{"formula": "FeB2", "sg": "P6/mmm", "xc": "DFT-PBEsol", "elastic constant C12 [GPa]": 236.0, "elastic constant C13 [GPa]": 225.1, "elastic constant C33 [GPa]": 342.6, "elastic constant C44 [GPa]": 142.8, "largest spin moment on one atom [μB]": 0.608, "Poisson's ratio (Hill average)": 0.300}
{"formula": "tetragonal CdSn₄Te₅", "sg": "I4/mmm, tetragonal", "xc": "DFT-r2SCAN", "volume [Å³/atom]": 31.4}
{"formula": "trigonal Pt₂Tl₃", "sg": "P3̄m1, trigonal", "xc": "HSE12s", "lowest optical phonon at the zone centre (negative if imaginary) [cm⁻¹]": 57.62}
{"formula": "orthorhombic Zr₂Si₃Ge", "sg": "Amm2, orthorhombic", "xc": "PET-OMAD-S (machine-learned potential)", "formation energy [eV/atom]": -0.73}
{"formula": "hexagonal RuB", "sg": "P6̄m2, hexagonal", "case": "under 3 GPa", "xc": "DFT-r2SCAN", "calculated band gap [eV]": 0.00}
{"formula": "MnTe2", "sg": "Fd-3m", "xc": "rev-vdW-DF2", "magnetic moment [μB/atom]": 0.95}
{"formula": "AgGaSnSe4", "sg": "Imma", "xc": "DFT-PBEsol", "formation energy [eV/atom]": -0.34}
{"formula": "tetragonal YTaPb", "sg": "P4/nmm, tetragonal", "xc": "PET-MAD-S 1.6 (machine-learned potential)", "elastic constant C11 [GPa]": 95.66, "elastic constant C12 [GPa]": 107.2, "elastic constant C13 [GPa]": 41.51, "elastic constant C33 [GPa]": 163.4, "elastic constant C44 [GPa]": 37.80}